{"formula": "MnSb2", "sg": "I4/mcm", "xc": "PET-OMat-S (machine-learned potential)", "V/N [Å3/atom]": 20.7}
{"formula": "trigonal TiSnTe4", "sg": "P3m1", "case": "-1.5% biaxial strain parallel to (0001)", "xc": "r2SCAN+rVV10", "remark": "without LO-TO splitting", "top zone-centre optical mode [cm^-1]": 244}
{"formula": "cubic LaScF6", "sg": "Fm-3m", "xc": "HSE06", "theoretical electronic band gap [eV]": 9.31}
{"formula": "tetragonal MgSnZn2Te4", "sg": "I-4", "xc": "r2SCAN", "lowest zone-centre optic mode frequency (negative when imaginary) [cm^-1]": 34.52}
{"formula": "trigonal BaLaAu2As2", "sg": "P-3m1", "xc": "PBEsol", "electronic DOS in a window of about ±0.2 eV centered on the Fermi energy [states/eV per atom]": 0.479, "Voigt–Reuss–Hill shear modulus [GPa]": 35.26, "aggregate Young's modulus Y (VRH) [GPa]": 91.13, "elastic stiffness c11 [GPa]": 141.2, "elastic stiffness c12 [GPa]": 58.07, "elastic stiffness c13 [GPa]": 47.91}
{"formula": "hexagonal RbAgSe", "sg": "P63/mmc", "xc": "HSE06", "theoretical min. direct gap [eV]": 1.042}
{"formula": "AlPtCu4", "sg": "F-43m", "case": "on the lattice of MgPtCu4", "xc": "MS1", "electronic DOS in a window of about ±0.2 eV centered on the Fermi energy [states/eV per atom]": 0.377}
{"formula": "cubic K3SbTe4", "sg": "I-43m", "xc": "PET-OMat-S (machine-learned potential)", "bulk modulus [GPa]": 9}